compound	symmetry	system	functional	remark	result
La3SnO	Pm-3m	-0.8% biaxial strain in the (001) plane	HSE06	-	density of electronic states g(E) within roughly 0.2 eV on either side of the Fermi level 0.748 states/eV per atom; E_strain 1.395 meV per atom; mean in-plane stress σ∥ (positive = tensile) -1.131 GPa
WTi	Pmm2	-	SCAN	doubtful: the average over energy may be far from the value at the Fermi level itself, and can even change the other way	density of electronic states g(E) within roughly 0.2 eV on either side of the Fermi level 0.788 states/eV per atom
GaPd2Mg6	P-3m1	-	WC	-	density of electronic states g(E) within roughly 0.2 eV on either side of the Fermi level 0.293 states/eV per atom
Au5Ca	F-43m	-	PBEsol	-	density of electronic states g(E) within roughly 0.2 eV on either side of the Fermi level 0.325 states/eV per atom; Drude plasma energy ħω_p averaged over directions 4.418 eV; orientation-averaged ρλ product 19.59 10⁻¹⁶ Ω m²
MoAg2Cu	I4/mmm	-	optB86b-vdW	-	density of electronic states g(E) within roughly 0.2 eV on either side of the Fermi level 1.087 states/eV per atom; mean Fermi speed 2.145 10⁵ m/s
Ag2PtZr	Cmcm	constrained to the ZrPtPd2 lattice	PBEsol	-	density of electronic states g(E) within roughly 0.2 eV on either side of the Fermi level 0.802 states/eV per atom
AgTi4SiN2	P-6m2	-	HSE06	-	density of electronic states g(E) within roughly 0.2 eV on either side of the Fermi level 0.318 states/eV per atom; Hill shear modulus 87.84 GPa; Hill Young's modulus EH 225.4 GPa; elastic stiffness coefficient c11 314.2 GPa; elastic stiffness coefficient c12 106.9 GPa; elastic stiffness coefficient c13 100.3 GPa
TaBS	R-3m	-	LDA	-	density of electronic states g(E) within roughly 0.2 eV on either side of the Fermi level 0.176 states/eV per atom
VReP2	P-3m1	-	PBEsol	-	density of electronic states g(E) within roughly 0.2 eV on either side of the Fermi level 0.519 states/eV per atom; mean Fermi speed 4.289 10⁵ m/s; Hill shear modulus 144.7 GPa; Hill Young's modulus EH 358.8 GPa; elastic stiffness coefficient c11 333.2 GPa; elastic stiffness coefficient c12 133.8 GPa
Ta3HfP4	Pm-3m	-	r2SCAN-L	doubtful	density of electronic states g(E) within roughly 0.2 eV on either side of the Fermi level 0.724 states/eV per atom
Ag3Sc2Ba	P4/mmm	-	r2SCAN+SOC	-	density of electronic states g(E) within roughly 0.2 eV on either side of the Fermi level 0.709 states/eV per atom
Sr2Au3Ge	R-3m	-	PBEsol	-	density of electronic states g(E) within roughly 0.2 eV on either side of the Fermi level 0.394 states/eV per atom; Hill shear modulus 27.30 GPa; Hill Young's modulus EH 73.10 GPa; elastic stiffness coefficient c11 114.2 GPa; elastic stiffness coefficient c12 55.08 GPa; elastic stiffness coefficient c13 58.29 GPa
AgPtCa6	Amm2	+1.5% axial strain in the [010] direction	HSE12+SOC	-	density of electronic states g(E) within roughly 0.2 eV on either side of the Fermi level 0.546 states/eV per atom; E_strain 0.420 meV per atom; uniaxial stress (+ tensile, − compressive) 0.315 GPa
GaLu2	I4/mmm	constrained to the Y2Ga lattice	PBEsol+SOC	-	density of electronic states g(E) within roughly 0.2 eV on either side of the Fermi level 0.806 states/eV per atom; mean Fermi speed 3.376 10⁵ m/s
Zn2V	P6/mmm	-	LDA	not the ground state; doubtful	density of electronic states g(E) within roughly 0.2 eV on either side of the Fermi level 0.773 states/eV per atom; mean Fermi speed 2.062 10⁵ m/s
Y2ZnSi2	Immm	-	PBEsol	-	density of electronic states g(E) within roughly 0.2 eV on either side of the Fermi level 0.707 states/eV per atom; Hill shear modulus 59.39 GPa; Hill Young's modulus EH 146.1 GPa; Drude plasma energy ħω_p averaged over directions 4.049 eV; orientation-averaged ρλ product 13.14 10⁻¹⁶ Ω m²; Hill-averaged Poisson ratio 0.230
Ga3AgBa	I4mm	biaxial ε∥ = +2.4%, (001) plane	HSE06	doubtful	density of electronic states g(E) within roughly 0.2 eV on either side of the Fermi level 0.390 states/eV per atom; E_strain 4.688 meV per atom
ordered Hf0.25Zr0.75	Pmm2	-	sX-LDA	-	density of electronic states g(E) within roughly 0.2 eV on either side of the Fermi level 0.763 states/eV per atom
AlRu3W2	P4/mmm	constrained to the Ti2Ru3Al lattice	PBEsol	-	density of electronic states g(E) within roughly 0.2 eV on either side of the Fermi level 1.032 states/eV per atom; Drude plasma energy ħω_p averaged over directions 5.263 eV; Drude ħω_p (ab-plane component) 6.034 eV; c-axis Drude plasma frequency 3.204 eV; orientation-averaged ρλ product 7.901 10⁻¹⁶ Ω m²; product of resistivity and electron mean free path in the ab plane 6.332 10⁻¹⁶ Ω m²
Zn2Pt3Sr	P6/mmm	-	PBEsol+SOC	-	density of electronic states g(E) within roughly 0.2 eV on either side of the Fermi level 0.362 states/eV per atom
Ga3W	Pmm2	-	WC+SOC	-	density of electronic states g(E) within roughly 0.2 eV on either side of the Fermi level 0.376 states/eV per atom; mean Fermi speed 5.103 10⁵ m/s
NiHfAs	P63/mmc	-	r²SCAN	-	density of electronic states g(E) within roughly 0.2 eV on either side of the Fermi level 0.535 states/eV per atom; Hill shear modulus 75.83 GPa; Hill Young's modulus EH 198.2 GPa; elastic stiffness coefficient c11 309.9 GPa; elastic stiffness coefficient c12 184.5 GPa; elastic stiffness coefficient c13 96.41 GPa
CuIn	P63/mmc	-	r2SCAN+rVV10	-	density of electronic states g(E) within roughly 0.2 eV on either side of the Fermi level 0.424 states/eV per atom; mean Fermi speed 10.65 10⁵ m/s
2H-TaS2	P63/mmc	+3% biaxial strain parallel to (0001), zero out-of-plane strain	HSE06+D3(BJ)	-	density of electronic states g(E) within roughly 0.2 eV on either side of the Fermi level 0.672 states/eV per atom; E_strain 29.09 meV per atom; mean in-plane stress σ∥ (positive = tensile) 8.258 GPa